Compound & System & Theory & Remark & log10 k$_{fwd}$ (k$_{fwd}$ in s⁻¹, adsorbed reactant) at 250 °C \\
\hline
amorphous SiO$_2$ surface bearing 4.1 OH groups per nm² & reaction imidazole → N2C3H3* + H* (by N-H scission, opening one of the surface's Si-O bonds), 1.45 nm² cell, gas at 10 Pa & transition-state theory on optB88-vdW//r2SCAN+rVV10 & r2SCAN+rVV10 missed its lab check on sticking probabilities; one patch of a glass that a learned potential made; the slab has a lower form; with estimated vibrations & -10.1 \\
NH$_2$/NH-terminated amorphous Si$_3$N$_4$ (4.3 NH$_2$/nm², 4.3 NH/nm²) & reaction [C6H4N3]* + Ru(EtCp)2 → EtCp* + [C6H4N3]Ru(EtCp) (Ru(EtCp)2 = bis(ethylcyclopentadienyl)ruthenium) at a full inhibitor layer of benzotriazole (bound by benzotriazole + NH2* → C6H4N3* + NH3; 3.4 per nm²), 1.16 nm² cell, gas at 10 Pa & transition-state theory on optB88-vdW//r2SCAN+rVV10 & not checked against measurements; from a constrained structure, not a true saddle; its edge-sharing tetrahedra may be unusually reactive; one patch of a glass that a learned potential made; the slab has a lower form; with estimated vibrations & -67.0 \\
amorphous HfO2 with 6.7 OH per nm² & reaction [C4H9S]* + Hf(NEtMe)4 → NEtMe* + [C4H9S]Hf(NEtMe)3 (Hf(NEtMe)4 = tetrakis(ethylmethylamido)hafnium) at a full inhibitor layer of butanethiol (bound by BuSH + OH* → C4H9S* + H2O; 3.3 per nm²), less one molecule per cell,, 1.19 nm² cell, gas at 10 Pa & transition-state theory on rev-vdW-DF2//r2SCAN+rVV10 & not checked against measurements; an unconfirmed saddle; one patch of a glass that a learned potential made; with estimated vibrations & -4.4 \\